DFT results

Within TASK, a Ge dangling bond (backed by two Ge and one Si) with B in place of the Ge near the interface of SiO2 on relaxed Si0.25Ge0.75(001) (in the Si0.25Ge0.75, 0.5 Å away from interface 2) (remark: one site in one model; the same calculation in HSE06 missed its lab check) is found to have a trap energy E_T − E_V for the 0/-1 transition, with respect to the Si0.25Ge0.75 valence band of 0.33 eV.